Benchmark for Rb2Be2Si2O7 (Pnn2)

Density
- calculated, r²SCAN: 3.11 g/cm³
- experiment: 3.2 g/cm³ (single crystal)